r²SCAN gives a C interstitial paired with N at a substitutional site in diamond cubic silicon (Fd-3m, No. 227) (lowest-energy configuration for each charge state) a defect relaxation volume for q = 0 of -20.2 Å^3, a min. slope of formation energy vs. (001) biaxial tensile strain across orientational variants of the defect, charge 0 of 63 meV/%, a largest (most positive or least negative) strain derivative of the formation energy among defect orientations, (001) biaxial tension, q = 0 of 338 meV/%, a strain derivative of the defect formation energy for uniaxial stress along [110] (tensile strain positive), charge state 0, minimum over defect orientations of 14 meV/% and a strain sensitivity of the defect formation energy under [110] uniaxial tensile stress, signed maximum over orientations (q = 0) of 221 meV/%.
DD-r2SCAN predicts that a F dopant on a C site paired with a B dopant on a Si site in 4H-silicon carbide (P6_3mc, No. 186) (lowest-energy configuration for each charge state) (remark: not checked against measurements) has a relaxation volume of the defect with charge +2, electron chemical potential at the VBM of -2.5 Å^3, a trace of the relaxation volume tensor for q = +2, EF at the CBM of -1.6 Å^3, a sensitivity of the defect formation energy to biaxial tensile strain in the (001) plane, charge state +2, electron chemical potential at the VBM of -15 meV/%, a strain sensitivity of the defect formation energy under [100] uniaxial tensile stress, signed minimum over orientations (q = +2, Fermi level at VBM) of -43 meV/% and a maximum strain derivative of the defect formation energy over orientations, uniaxial tension along [100], charge state +2, Fermi level at the VBM of 67 meV/%.
HSE gives Mn on Hf's site in monoclinic HfO2 (P21/c) (in its lowest form at each charge) (remark: not checked against measurements) a relaxation volume of the defect with charge -2, electron chemical potential at the VBM of 4.3 Å^3 and a trace of the relaxation volume tensor for q = -2, EF at the CBM of 4.1 Å^3.
DD-r2SCAN gives a Mn dopant on a Ga site in cubic gallium phosphide (lowest-energy configuration for each charge state) (remark: not checked against measurements) a defect relaxation volume for q = 0 of 2.5 Å^3, a min. slope of formation energy vs. (001) biaxial tensile strain across orientational variants of the defect, charge 0 of -83 meV/%, a largest (most positive or least negative) strain derivative of the formation energy among defect orientations, (001) biaxial tension, q = 0 of 17 meV/%, a strain derivative of the defect formation energy for uniaxial stress along [110] (tensile strain positive), charge state 0, minimum over defect orientations of -40 meV/% and a strain sensitivity of the defect formation energy under [110] uniaxial tensile stress, signed maximum over orientations (q = 0) of 8 meV/%.
DD-r2SCAN predicts that a Si dopant on a N site in wurtzite gallium nitride (lowest-energy configuration for each charge state) (remark: not checked against measurements) has a defect relaxation volume for q = 0 of 17.2 Å^3, a strain derivative of the formation energy in charge state 0 under tensile biaxial strain in the (001) plane of -282 meV/%, a strain derivative of the defect formation energy for uniaxial stress along [100] (tensile strain positive), charge state 0, minimum over defect orientations of -139 meV/% and a strain sensitivity of the defect formation energy under [100] uniaxial tensile stress, signed maximum over orientations (q = 0) of -73 meV/%.
HSE predicts that a H interstitial in wurtzite aluminum nitride (lowest-energy configuration for each charge state) (remark: not checked against measurements) has a relaxation volume of the defect with charge -1, electron chemical potential at the VBM of 4.0 Å^3, a trace of the relaxation volume tensor for q = -1, EF at the CBM of -3.0 Å^3, a sensitivity of the defect formation energy to biaxial tensile strain in the (001) plane, charge state -1, electron chemical potential at the VBM of -124 meV/% and a strain derivative of the defect formation energy under uniaxial tension along [100], charge state -1, Fermi level at the VBM of -44 meV/%.
DD-r2SCAN predicts that B on Si's site next to C on O's site in alpha-quartz SiO2 (P3221) (in its lowest form at each charge) (remark: not checked against measurements) has a relaxation volume of the defect with charge -1, electron chemical potential at the VBM of -1.5 Å^3 and a trace of the relaxation volume tensor for q = -1, EF at the CBM of -22.2 Å^3.
HSE predicts that a Ru dopant on a Zn site in B4 zinc oxide (lowest-energy configuration for each charge state) (remark: not checked against measurements) has a defect relaxation volume for q = 0 of 6.4 Å^3, a strain derivative of the formation energy in charge state 0 under tensile biaxial strain in the (001) plane of -75 meV/%, a strain derivative of the defect formation energy for uniaxial stress along [100] (tensile strain positive), charge state 0, minimum over defect orientations of -36 meV/% and a strain sensitivity of the defect formation energy under [100] uniaxial tensile stress, signed maximum over orientations (q = 0) of -14 meV/%.
r²SCAN gives a Ru dopant on an Al site in corundum (alumina) (lowest-energy configuration for each charge state) (remark: not checked against measurements) a defect relaxation volume for q = 0 of 6.6 Å^3.
HSE gives a Pb dopant on a Ga site in monoclinic gallium oxide (lowest-energy configuration for each charge state) (remark: not checked against measurements) a relaxation volume of the defect with charge -1, electron chemical potential at the VBM of 20.0 Å^3, a trace of the relaxation volume tensor for q = -1, EF at the CBM of 12.5 Å^3, a sensitivity of the defect formation energy to biaxial tensile strain in the (001) plane, charge state -1, electron chemical potential at the VBM of -355 meV/% and a strain derivative of the defect formation energy under uniaxial tension along [100], charge state -1, Fermi level at the VBM of -73 meV/%.
DD-r2SCAN gives a F interstitial paired with a F dopant on an O site in IGZO (InGaZnO4) (P2/m, No. 10) (ordered-cation model, ground-state structure for each q) (remark: not checked against measurements) a relaxation volume of the defect with charge +2, electron chemical potential at the VBM of 16.1 Å^3 and a trace of the relaxation volume tensor for q = +2, EF at the CBM of 23.5 Å^3.
HSE predicts that Li on Zr's site in monoclinic ZrO2 (P21/c) (in its lowest form at each charge) (remark: a doubtful state; not checked against measurements) has a defect relaxation volume for q = 0 of 2.3 Å^3.
r²SCAN predicts that vacancy on the Al sublattice at the (110) antiphase domain boundary of ruthenium aluminide (RuAl) (Pm-3m, No. 221) (R = 1/2[1-11], after in-plane sliding away from the ideal structure) (remark: this method probably overstates the magnetism) has a defect relaxation volume away from the fault, in the bulk-like region of -4.5 Å^3.
HSE predicts that Cu on C's site in C (Fd-3m) (in its lowest form at each charge) has a relaxation volume of the defect with charge -2, electron chemical potential at the VBM of 9.7 Å^3, a trace of the relaxation volume tensor for q = -2, EF at the CBM of 7.9 Å^3, a sensitivity of the defect formation energy to biaxial tensile strain in the (001) plane, charge state -2, electron chemical potential at the VBM of -499 meV/%, a strain sensitivity of the defect formation energy under [110] uniaxial tensile stress, signed minimum over orientations (q = -2, Fermi level at VBM) of -290 meV/% and a maximum strain derivative of the defect formation energy over orientations, uniaxial tension along [110], charge state -2, Fermi level at the VBM of -204 meV/%.
r²SCAN gives off-center Cl on Cu's site in CuAl2 (I4/mcm) a relaxation volume in a 192-site supercell of 17.8 Å^3, a shortest defect–Al distance of 2.31 angstrom and a displacement of the Cl defect atom from its site center of 0.95 angstrom.
r²SCAN predicts that an O dopant on a N site paired with a C dopant on a N site in β-silicon nitride (P6_3/m, No. 176) (lowest-energy configuration for each charge state) (remark: the pair may not be bound; not checked against measurements) has a relaxation volume of the defect with charge +2, electron chemical potential at the VBM of 0.8 Å^3, a trace of the relaxation volume tensor for q = +2, EF at the CBM of 5.4 Å^3, a sensitivity of the defect formation energy to biaxial tensile strain in the (001) plane, charge state +2, electron chemical potential at the VBM of -197 meV/% and a strain derivative of the defect formation energy under uniaxial tension along [100], charge state +2, Fermi level at the VBM of -57 meV/%.